Simulation summary

| compound | system | theory | non-dissociative O₂ adsorption energy with the r2SCAN functional [eV] |
|---|---|---|---|
| pyrite-type palladium diarsenide | (100) surface | DFT-r2SCAN | -0.36 |